Calculated properties

We ran RPBE ΔSCF on r2SCAN+rVV10 geometries on a surface Ru atom (bonded to 9 Ru, and to O of the adsorbate; level with the adsorbate-free surface's top heavy atom; one of 2 alike) beside intact adsorbed CF3COOH on uncovered (0001) face of ruthenium (coverage 0.99 × 10¹⁴ cm⁻²) (remark: its lab check passed, but had no case like this) and found that its Ru 3d5/2 XPS peak position on a Fermi-referenced binding-energy scale calibrated with one measured line is 279.81 eV and its Ru 3d5/2 binding energy shift relative to the substrate peak is -0.19 eV.

When a surface Ru atom (bonded to 6 Al and 4 Ru, and to O of the adsorbate; 0.1 Å above the adsorbate-free surface's top heavy atom) beside intact adsorbed WOCl4 on pristine RuAl (110) facet (coverage 1.00 × 10¹⁴ cm⁻²) is calculated with r2SCAN ΔSCF on r2SCAN+rVV10 geometries (remark: its lab check passed, but had no case like this; its calibration, in a metal, may not carry over; at best metastable, as a reacted form is lower), the Ru 3d5/2 XPS peak position on a Fermi-referenced binding-energy scale calibrated with one measured line is 278.70 eV.